BaPb2F6 in Immm, at 10 GPa / r2SCAN (remark: without LO-TO splitting) / highest phonon wavenumber at q = 0 (without LO–TO splitting) 363 cm^-1
LaSc2In in #123 / r2SCAN / bulk modulus B 45 GPa
Pd2RhAl in #123 / PET-OMat-S (machine-learned potential) / second-order elastic constant C44 86.18 GPa / polycrystalline Poisson's ratio ν (Hill average) 0.344 / polycrystalline P-wave velocity 5.164 km/s / polycrystalline transverse sound velocity 2.520 km/s / elastic Debye temperature θD 345.3 K
Sc2IrCu in #225, (110)-plane biaxial strain: +2.4%, cell clamped out of plane / PBEsol / average DOS within approximately ±0.2 eV of the Fermi level 0.619 states/eV per atom / average band velocity magnitude at EF 4.730 10⁵ m/s / elastic strain energy 17.05 meV atom⁻¹ / mean biaxial stress (tension positive) 6.580 GPa